Crystal; Space group; Case; Functional; Remark; Result
monoclinic Ga2O3; -; Os at the Ga position, gallium site having 6 oxygen neighbours, mean distance 2.00 Å, excess of spin-up over spin-down worth 3 μB at charge +2 and 2 μB at charge +1; HISS; "from an extrapolated curve; such barriers missed their lab check, and real ones can be far lower"; classical capture barrier from the configuration-coordinate curves (electron capture at charge +2) 1.13 eV
cubic TeZn; -; missing Zn atom, spin state with total moment 1 μB for defect charge -1 and 0 μB for defect charge -2; DD-r²SCAN; "from an extrapolated curve; such barriers missed their lab check, and real ones can be far lower"; "classical capture barrier from the configuration-coordinate curves (hole capture at charge -2) 0.53 eV; Marcus capture barrier (hole capture at charge -2) 0.32 eV"
baddeleyite-type HfO2; -; C at the O position adjacent to a missing O atom, 4-fold Hf-coordinated O site (mean distance 2.20 Å) and 3-fold Hf-coordinated O site (mean distance 2.08 Å), total magnetic moment 0 μB for q = +2 and 1 μB for q = +1, metastable configuration for q = +2; HISS; "one charge is never the lowest (negative U); a lower electronic state was found; the carrier changes its orbital on the way; one vibration describes it poorly; from an extrapolated curve; such barriers missed their lab check, and real ones can be far lower"; classical capture barrier from the configuration-coordinate curves (electron capture at charge +2) 0.00 eV
4H-CSi; P63mc; As at the Si position adjacent to Cl at the C position, on the C h site and the Si h site, net spin polarization 0 μB in the 0 charge state and 1 μB in the -1 charge state; DD-r²SCAN; "a lower electronic state was found; depends on the cell's size; the carrier changes its orbital on the way; from an extrapolated curve; such barriers missed their lab check, and real ones can be far lower"; classical capture barrier from the configuration-coordinate curves (electron capture at charge 0) 0.04 eV
corundum (Al2O3); -; Tc at the Al position, spin state with total moment 2 μB for defect charge +2 and 3 μB for defect charge +1; HISS; such barriers missed their lab check, and real ones can be far lower; "classical capture barrier from the configuration-coordinate curves (hole capture at charge +1) 0.00 eV; Marcus capture barrier (hole capture at charge +1) 0.00 eV"
wurtzite ZnO; P63mc; N on O's site next to a vacancy of Zn, net spin 2 μB at charge -1 and 1 μB at charge -2; DFT-r2SCAN; "one charge is never the lowest (negative U); from an extrapolated curve; such barriers missed their lab check, and real ones can be far lower"; classical capture barrier from the configuration-coordinate curves (hole capture at charge -2) 0.15 eV